Simulation summary

r²SCAN+U gives Cu₂Mg₅NiO₈ (space group P4/mmm, tetragonal) a bulk modulus K of 181 GPa. r²SCAN+rVV10 gives Ge5Nb12SiTe24 (space group P-1) a bulk modulus K of 39 GPa. r²SCAN+rVV10 gives Cs₂Ca₂BiSb (space group P4mm, tetragonal) a bulk modulus K of 19 GPa. r²SCAN+rVV10 gives ScSb₂Te₂ (space group R3̄m, rhombohedral) a bulk modulus K of 37 GPa.